DFT results

crystal, symmetry, system, method, remark, result
diamond cubic Si, Fd-3m, "Se on Si's site next to a vacancy of Si, net spin 1 μB at charge +1 and 2 μB at charge 0", HISS, the spin is unsure; such values missed their lab check, "vertical optical emission energy, conduction band to defect, charge +1 before capture 0.39 eV; E_abs for electron photoemission to the conduction band from q = 0 (vertical) 0.87 eV; photon energy of vertical emission on hole capture at charge 0, if radiative 0.55 eV; vertical absorption energy for exciting a valence band electron to the defect at charge +1 1.03 eV"
GaN, -, "nitrogen interstitial, μ_tot(q = 0) = 1 μB, μ_tot(q = -1) = 0 μB", HISS, such values missed their lab check, "vertical optical emission energy, conduction band to defect, charge 0 before capture 0.26 eV; E_abs for electron photoemission to the conduction band from q = -1 (vertical) 1.83 eV; photon energy of vertical emission on hole capture at charge -1, if radiative 2.23 eV; vertical absorption energy for exciting a valence band electron to the defect at charge 0 3.79 eV"
monoclinic HfO2, -, "complex formed by interstitial hydrogen and a lanthanum-for-hafnium substitution, net magnetization 1 μB (q = -1), 0 μB (q = -2), metastable geometry for q = -1", HISS, one charge is never the lowest (negative U); the host also self-traps holes; such values missed their lab check, "photon energy of vertical emission on hole capture at charge -2, if radiative 1.30 eV; vertical absorption energy for exciting a valence band electron to the defect at charge -1 5.31 eV"
4H-SiC, -, "interstitial iron, net magnetization 0 μB (q = +2), 1 μB (q = +1), metastable geometry for q = +1", HISS, a lower electronic state was found; such values missed their lab check, "vertical optical emission energy, conduction band to defect, charge +2 before capture 1.84 eV; E_abs for electron photoemission to the conduction band from q = +1 (vertical) 2.76 eV; photon energy of vertical emission on hole capture at charge +1, if radiative 0.92 eV; vertical absorption energy for exciting a valence band electron to the defect at charge +2 1.84 eV"
monoclinic Ga2O3, -, "manganese-for-gallium substitution, Ga site in a shell of 6 O, mean radius 2.00 Å, charge states 0 and -1 with net moments of 4 μB and 5 μB respectively", DD-r²SCAN, the host also self-traps holes; such values missed their lab check, "photon energy of vertical emission on hole capture at charge -1, if radiative 2.38 eV; vertical absorption energy for exciting a valence band electron to the defect at charge 0 5.37 eV"
beta-Si3N4, P63/m, "complex formed by a silicon vacancy and a nitrogen vacancy, N site in a shell of 3 Si, mean radius 1.73 Å, charge states +1 and 0 with net moments of 2 μB and 1 μB respectively", r2SCAN meta-GGA, such energies were too low in their lab check, "vertical optical emission energy, conduction band to defect, charge +1 before capture 3.88 eV; vertical absorption energy for exciting a valence band electron to the defect at charge +1 1.11 eV"
monoclinic ZrO2, P21/c, "Rh on Zr's site, net spin 1 μB at charge -2 and 0 μB at charge -3", HISS, one charge is never the lowest (negative U); the host also self-traps holes; such values missed their lab check, "photon energy of vertical emission on hole capture at charge -3, if radiative 3.87 eV; vertical absorption energy for exciting a valence band electron to the defect at charge -2 5.80 eV"
alpha-quartz SiO2, P3221, "iron-for-silicon substitution, μ_tot(q = -1) = 5 μB, μ_tot(q = -2) = 4 μB", HISS, such values missed their lab check, "vertical optical emission energy, conduction band to defect, charge -1 before capture 0.24 eV; E_abs for electron photoemission to the conduction band from q = -2 (vertical) 2.76 eV; photon energy of vertical emission on hole capture at charge -2, if radiative 6.22 eV; vertical absorption energy for exciting a valence band electron to the defect at charge -1 8.74 eV"